Simulation summary

otherwise H-terminated Si(110), reaction GaCl3(g) → GaCl2* + Cl* (dissociative adsorption) at two bonded surface atoms (bare Si and bare Si), surface cell area 1.25 nm² | r2SCAN+rVV10 | zero-point vibrational energy (ZPVE) correction to the reaction energy of the product relative to the separated reactants: 0.05 eV